With PBE, we obtain for rhombohedral Ga2PAs (#160) (on the lattice of In2PAs) (remark: without LO-TO splitting) a maximum zone-center phonon frequency (no LO-TO splitting) of 254 cm^-1.